{"compound": "CdCs2P2Rb2", "space_group": "R-3m, no. 166", "method": "SCAN", "formation energy [eV per atom]": -0.45}
{"compound": "CuTa2", "space_group": "I4/mcm, no. 140", "method": "PET-OMat-S (machine-learned potential)", "formation energy [eV per atom]": 0.06}
{"compound": "zinc-blende aluminium arsenide", "lab value": "formation enthalpy -116.3 kJ/mol, or -0.6027 eV/atom (zincblende, 300 K)", "method": "WC", "formation energy [eV per atom]": -0.46}
{"compound": "As2Hg3In3PSe3", "space_group": "Cm, no. 8", "method": "HSE06", "formation energy [eV per atom]": -0.35}
{"compound": "Al2CuPt", "space_group": "I-4m2, no. 119", "method": "HSE06", "remark": "doubtful: it includes the strain energy of another functional's geometry", "formation energy [eV per atom]": -0.71}
{"compound": "HgSe2Te3Zn4", "space_group": "R3m, no. 160", "method": "TPSS", "remark": "doubtful: it includes the strain energy of another functional's geometry", "formation energy [eV per atom]": -0.39}
{"compound": "Cu2GaInTi2", "space_group": "P-6m2, no. 187", "method": "rVV10", "remark": "doubtful: it includes the strain energy of another functional's geometry", "formation energy [eV per atom]": -0.14}
{"compound": "K4SSe3", "space_group": "P3m1, no. 156", "method": "MS2", "formation energy [eV per atom]": -1.04}
{"compound": "Mg7Sn", "space_group": "Fm-3m, no. 225", "method": "PBEsol", "formation energy [eV per atom]": -0.06}
{"compound": "CaAl4", "space_group": "I4/mmm", "method": "LAK", "formation energy [eV per atom]": -0.21}
{"compound": "AlBa2GaSn2Zn4", "space_group": "Amm2, no. 38", "method": "r²SCAN+D3(BJ)", "formation energy [eV per atom]": -0.40}
{"compound": "GaHfZnZr", "space_group": "I-4m2, no. 119", "method": "r²SCAN", "formation energy [eV per atom]": -0.40}
{"compound": "Fr2GeCl4", "space_group": "I4/mmm", "method": "HSE06", "formation energy [eV per atom]": -1.55}
{"compound": "La4Se3O4", "space_group": "Amm2", "method": "MACE-MPA-0 (machine-learned potential)", "formation energy [eV per atom]": -2.98}
{"compound": "Co3FeSn8", "space_group": "P422, no. 89", "method": "BEEF-vdW", "formation energy [eV per atom]": 0.02}
{"compound": "Cd2SnGeAs4", "space_group": "I-4", "method": "LDA", "remark": "doubtful: it includes the strain energy of another functional's geometry", "formation energy [eV per atom]": -0.05}
{"compound": "Au2Mn", "space_group": "I4/mmm, no. 139", "method": "LDA", "formation energy [eV per atom]": 0.08}
{"compound": "Pb3S2Te", "space_group": "P-3m1, no. 164", "method": "PET-MAD-S 1.6 (machine-learned potential)", "formation energy [eV per atom]": -0.62}
{"compound": "O8PdPtRu2", "space_group": "Immm, no. 71", "method": "PBEsol", "formation energy [eV per atom]": -0.82}
{"compound": "BiNa3S4", "space_group": "I-43m, no. 217", "method": "r²SCAN-L", "formation energy [eV per atom]": -0.79}
{"compound": "AsNa3Sb2Sr3", "space_group": "P-62m, no. 189", "method": "r²SCAN+SOC", "formation energy [eV per atom]": -1.04}
{"compound": "AuMoTa2", "space_group": "Fm-3m, no. 225", "method": "HSE06", "formation energy [eV per atom]": 0.04}
{"compound": "Rb3K2I5", "space_group": "Immm", "method": "r²SCAN+D3(BJ)-ATM", "formation energy [eV per atom]": -1.85}
{"compound": "NbRh", "space_group": "P2/m, no. 10", "method": "HSE06", "formation energy [eV per atom]": -0.53}
{"compound": "BaNbBiO6", "space_group": "P312", "method": "r²SCAN", "formation energy [eV per atom]": -2.25}
{"compound": "Pb5Sn3", "space_group": "R3m", "method": "PBEsol", "formation energy [eV per atom]": 0.22}
{"compound": "Br6In2Ra", "space_group": "R3, no. 146", "method": "LAK", "remark": "doubtful: it includes the strain energy of another functional's geometry", "formation energy [eV per atom]": -1.56}
{"compound": "calcium hafnium oxide", "space_group": "C2/m, no. 12", "lab value": "CaHfO3 (Pnma): formation enthalpy -433 kcal/mol (298 K)", "method": "SevenNet-0+D3(BJ) (machine-learned potential)", "formation energy [eV per atom]": -3.45}
{"compound": "CdMgSe5Zn3", "space_group": "R3m, no. 160", "method": "PET-MAD-S 1.6 (machine-learned potential)", "formation energy [eV per atom]": -0.95}
{"compound": "Ge2Sc6Se3Si", "space_group": "C2/m, no. 12", "method": "r²SCAN", "formation energy [eV per atom]": -1.41}
{"compound": "Ag5Pt", "space_group": "Cmmm, no. 65", "method": "AM05", "remark": "doubtful: it includes the strain energy of another functional's geometry", "formation energy [eV per atom]": 0.01}
{"compound": "Be3HgTe4", "space_group": "P-43m, no. 215", "method": "r²SCAN", "formation energy [eV per atom]": -0.34}